Simulation summary

According to PBE+D3(BJ), TiSn3S4Se4 in No. 156 has a lattice constant a of 3.689 Å and a lattice constant c of 23.45 Å.
Experiment gives SiO2 (phase not stated) a band gap of 9.0 eV (300 K). At the HSE06@PBE level, SiO2 in I41/amd shows a calculated largest energy gap near the Fermi level of 8.182 eV and a calculated HOMO-LUMO gap of 8.182 eV.
At the r2SCAN level, a (110) film of Na2Te (about 8 Å thick, with Ag for the outermost Na) shows a CBM depth below vacuum of 4.88 eV.
In experiments on ZrSSe (P-3m1), the band gap is 1.46 eV (single crystal, n-type, approximate). According to PBE+D3(BJ), a 2D form of ZrSSe in No. 164 (3-layer-thick film) has a calculated VBM–CBM gap of 0.28 eV.
According to PBEsol, a Sb_W center (site 2 of 2) in WN (tungsten mononitride) in No. 194 (substituted fraction x = 1/16) has an electronic DOS in a window of about ±0.4 eV centered on the Fermi energy of 0.354 states/eV per atom.
At the GFN1-xTB (tight binding) level, a neutral V_Ge center (next to 3 Ge and 1 Si) in ordered Ge0.75Si0.25 in No. 2 (32-atom supercell) shows a calculated HOMO-LUMO gap of 0.000 eV.
At the PBEsol level, the (10-10) surface of ScNbInC in P63mc (5.6 Å film) (remark: doubtful: it includes the strain energy of another functional's geometry) shows a γ_surf of 2.24 J m⁻².
At the PBE level, Be3La2As2P2 in Amm2 shows a volume of 23.3 Å3/atom.